a layer of atomic H on the Rh(100) surface, 10.4 H atoms/nm²
functional: rev-vdW-DF2
remark: this method missed its lab check on pure metals
average adsorption energy per H atom with respect to ½ H2(g), negative for exothermic adsorption: -0.51 eV